DFT results

We ran DFT-PBEsol on AlB3N3P (space group Cm) (+3% biaxial strain in the (001) plane) and found that its volume is 10.3 Å³ per atom.
When SnPtCo2O4 (space group C2/m) (+1.6% biaxial strain in the (001) plane) is calculated with PET-OMAD-S (machine-learned potential), the volume is 11.0 Å³ per atom.
When ordered Ga0.5Al0.5P (space group P-4m2) (+0.5% biaxial strain in the (001) plane) is calculated with GFN1-xTB (tight binding) (remark: without LO-TO splitting), the highest zone-center phonon frequency is 390 cm⁻¹.
When beta-Ti3Au (space group Pm-3n) (-0.8% biaxial strain in the (001) plane) is calculated with PET-MAD-S 1.6 (machine-learned potential), the lowest optical phonon at the zone centre (negative if imaginary) is 98.79 cm⁻¹.
We ran DFT-r2SCAN on GdZnTl (space group P63/mmc) (+1.6% biaxial strain in the (0001) plane) (remark: doubtful) and found that its density of states within about 0.2 eV of the Fermi level is 0.367 states/eV per atom and its spin polarisation near the Fermi level is -4.26 %.
When ZnAgPt6 (space group P4/mmm) (+1% uniaxial strain along [100]) is calculated with DFT-PBEsol, the lattice constant c is 7.778 Å, the density is 18.67 g/cm³, the mean distance to the nearest neighbour is 2.726 Å, the shortest distance from Pt to its first shell of neighbours is 2.708 Å, the longest distance from Pt to its first shell of neighbours is 2.814 Å and the mean transverse strain is -0.397 %.
When Sn2InAg (space group P-6m2) is calculated with DFT-r2SCAN, the lattice constant a is 4.517 Å, the lattice constant c is 11.79 Å, the density is 7.337 g/cm³ and the mean distance to the nearest neighbour is 2.886 Å.
We ran DFT-PBEsol on Mg4AsBr5 (space group P-62m) and found that its density is 3.306 g/cm³, its mean distance to the nearest neighbour is 2.604 Å, its lattice constant a is 7.819 Å, its lattice constant c is 5.424 Å and its mean distance from the Br site to its 3 nearest neighbours is 2.676 Å.